Computed values

* CuMn2O5 (1 0 -1) surface (space group C2/c, monoclinic), another cut of the same face: r2SCAN+U+rVV10 (remark: may be polar) surface energy 1.37 J/m2
* W3Si4 (space group I4/mmm), (110) surface: LDA surface energy 2.60 J/m2
* Mg2RhZn3 (11-23) surface (space group R-3m, rhombohedral): r2SCAN surface energy 1.32 J/m2
* Al5Si (1 1 0) surface (space group Cmmm, orthorhombic): r2SCAN surface energy 0.95 J/m2
* C11b NbSi2 (space group I4/mmm), (101) surface: r2SCAN surface energy 2.02 J/m2
* WMoB (space group Fmmm), (110) surface: r2SCAN surface energy 3.42 J/m2
* BIr3Sc (1 1 0) surface (space group Pm-3m, cubic): r2SCAN+rVV10 surface energy 2.68 J/m2
* Sc8Ti9WB36 (space group R-3m), (01-12) surface: PBEsol surface energy 3.10 J/m2
* Ca7Zn24GeO32 (space group P1), (-111) surface: r2SCAN (remark: may be polar) surface energy 0.86 J/m2
* CrGe2 (10-11) surface (space group P6222, hexagonal), treated as non-magnetic: PBEsol surface energy 1.32 J/m2
* NOTi4 (1 0 1) surface (space group I41md, tetragonal): r2SCAN surface energy 1.93 J/m2
* GeTbZn (10-14) surface (space group P63/mmc, hexagonal): r2SCAN surface energy 1.22 J/m2
* MoN2Ti (20-21) surface (space group P-6m2, hexagonal): r2SCAN surface energy 1.86 J/m2
* CaF6Zn2 (0 1 0) surface (space group Pbcn, orthorhombic): r2SCAN surface energy 0.65 J/m2
* MgPPt5 (1 1 3) surface (space group P4/mmm, tetragonal): r2SCAN surface energy 1.66 J/m2
* half-Heusler MgPdSb (space group F-43m), (311) surface: r2SCAN surface energy 1.04 J/m2
* rock-salt TeY (1 0 0) surface: r2SCAN+rVV10 surface energy 0.46 J/m2
* A15 IrV3 (3 1 0) surface: r2SCAN+rVV10 surface energy 3.60 J/m2
* AlB8NbSc2 (10-14) surface (space group P6/mmm, hexagonal): r2SCAN surface energy 2.52 J/m2
* Cu6S42Si5Y18Zr (11-20) surface (space group R3, rhombohedral): r2SCAN surface energy 0.67 J/m2
* calcite-type BO3V (10-14) surface (space group R-3c, rhombohedral): r2SCAN surface energy 1.04 J/m2
* Ce3Rh4 (11-20) surface (space group R-3, rhombohedral): r2SCAN surface energy 1.12 J/m2
* Ca16O32RuSi7 (1 2 1) surface (space group P1, triclinic): r2SCAN (remark: may be polar) surface energy 1.07 J/m2
* Al2Pt3Sr (30-31) surface (space group P6/mmm, hexagonal): r2SCAN surface energy 1.45 J/m2
* La2WO6 (space group Pmn21), (211) surface: r2SCAN (remark: perhaps lowered by a distortion) surface energy 0.89 J/m2
* BaO12Sr3Ti4 (1 0 0) surface (space group P4/mmm, tetragonal): r2SCAN surface energy 1.21 J/m2
* Co4RuAl (space group C2/m), (001) surface: r2SCAN surface energy 2.46 J/m2
* As12Be8P4SiSn7 (0 1 -2) surface (space group P1, triclinic): r2SCAN (remark: may be polar) surface energy 0.91 J/m2
* InN3Sc4 (10-11) surface (space group P63/mmc, hexagonal): r2SCAN surface energy 1.58 J/m2
* Ca2Pt4Zn3 (space group Cmce), (011) surface: r2SCAN surface energy 1.30 J/m2
* Mn3V2O8 (space group Cmce), (010) surface: r2SCAN+U surface energy 0.92 J/m2
* Rb3GeSe3 (space group C2/c), (111) surface: r2SCAN+rVV10 surface energy 0.38 J/m2